Calculated properties

r2SCAN meta-GGA predicts that a (010) slab of Ag₂Mg₃Y₂ in C2/m, no. 12 (Ag2Mg3Y2-terminated, with Ag2Mg3Y2 beneath) has an E_surf of 1.09 J m⁻².